{"formula": "Ba2MnWO6", "sg": "I4/mmm", "case": "N substituting for O, 1 in 18", "xc": "r2SCAN", "remark": "not the ground state", "net spin magnetisation per cell [μB]": 14, "highest spin moment of any atom [μB]": 4.317}
{"formula": "Na2CdTiO4", "sg": "I-4", "case": "Pb substituting for Na (site 2 of 2), 25% Pb", "xc": "LDA", "remark": "doubtful", "net spin magnetisation per cell [μB]": 0.455, "highest spin moment of any atom [μB]": 0.053}
{"formula": "rhombohedral TlSbO3", "sg": "No. 148", "case": "chlorine replacing oxygen (Cl_{O}), 1 in 18", "xc": "BLYP", "net spin magnetisation per cell [μB]": 1, "highest spin moment of any atom [μB]": 0.281}
{"formula": "rhombohedral KSbP2O8", "sg": "No. 148", "case": "nitrogen replacing oxygen (N_{O}) (4-fold site), 1 in 32", "xc": "DD-RSH-CAM", "net spin magnetisation per cell [μB]": 1, "highest spin moment of any atom [μB]": 0.674}
{"formula": "trigonal MgCdHg2Se4", "sg": "No. 156", "case": "neutral magnesium monovacancy (V_{Mg}), 32-atom cell", "xc": "PBEsol", "remark": "doubtful: the moment doesn't fit the electron count, so bands are partly filled on this k-mesh", "net spin magnetisation per cell [μB]": 0.651, "highest spin moment of any atom [μB]": 0.059}
{"formula": "orthorhombic Sn5Si7", "sg": "No. 25", "case": "neutral silicon monovacancy (V_{Si}) (site 3 of 7), 24-atom cell", "xc": "LDA", "net spin magnetisation per cell [μB]": 0.000, "highest spin moment of any atom [μB]": 0.000}
{"formula": "tetragonal K3FeO2", "sg": "No. 92", "case": "sulfur replacing oxygen (S_{O}), 1 in 8", "xc": "r2SCAN", "net spin magnetisation per cell [μB]": 12, "highest spin moment of any atom [μB]": 2.564}
{"formula": "Sr2SnO4", "sg": "Cmce", "case": "In substituting for Sr, 1 in 8", "xc": "LDA", "net spin magnetisation per cell [μB]": 0.944, "highest spin moment of any atom [μB]": 0.409}
{"formula": "kesterite-type Cu2ZnSnSe4", "case": "arsenic replacing tin (As_{Sn}), 1 in 5", "xc": "PBEsol", "remark": "doubtful", "net spin magnetisation per cell [μB]": 0.320, "highest spin moment of any atom [μB]": 0.026}
{"formula": "monoclinic Zn4In4PO9", "sg": "No. 8", "case": "far pair", "xc": "PBEsol+D3(BJ)", "net spin magnetisation per cell [μB]": 1.995, "highest spin moment of any atom [μB]": 0.588}
{"formula": "InSb2S4F", "case": "magnesium replacing antimony (Mg_{Sb}) (5-fold site) in a sheet, 1 in 8", "xc": "r2SCAN", "net spin magnetisation per cell [μB]": 1, "highest spin moment of any atom [μB]": 0.197}
{"formula": "RbPbAs", "sg": "P63mc", "case": "Au substituting for Pb, 1 in 8", "xc": "PBEsol+D3(BJ)", "remark": "doubtful: the moment doesn't fit the electron count, so bands are partly filled on this k-mesh", "net spin magnetisation per cell [μB]": 0.551, "highest spin moment of any atom [μB]": 0.081}
{"formula": "chalcopyrite CuAlSe2", "sg": "No. 122", "case": "scandium replacing copper (Sc_{Cu}), 1 in 8", "xc": "r2SCAN", "remark": "doubtful: the moment doesn't fit the electron count, so bands are partly filled on this k-mesh", "net spin magnetisation per cell [μB]": 1.556, "highest spin moment of any atom [μB]": 0.769}
{"formula": "KAlS2", "sg": "C2", "case": "Zn substituting for Al (site 2 of 2), 1 in 8", "xc": "HLE16", "net spin magnetisation per cell [μB]": 1.011, "highest spin moment of any atom [μB]": 0.271}
{"formula": "GeSb2Te4", "case": "neutral germanium monovacancy (V_{Ge}) in a sheet, 28-atom cell", "xc": "HSE06", "remark": "doubtful", "net spin magnetisation per cell [μB]": 0.500, "highest spin moment of any atom [μB]": 0.045}
{"formula": "Sc2Zn2O5", "sg": "R3m", "case": "Pb substituting for Sc (5-fold site), 1 in 8", "xc": "LDA", "remark": "doubtful", "net spin magnetisation per cell [μB]": 0.125, "highest spin moment of any atom [μB]": 0.027}